First-principles data

At the r2SCAN level, the (01-11) surface of Ba2LaAs2I (space group P-3m1) shows a surface formation energy of 0.5 J/m2. According to r2SCAN+U, Rh2GaFeO6 (space group Pmmn) has a magnetic moment of 0.0 μB/atom. According to r2SCAN, Hf4Y2NaC2N5 (space group R-3m) has a ΔHf of -1.5 eV per atom. According to LDA, cubic antiperovskite TlTi3N has a magnetic moment of 0.0 μB/atom.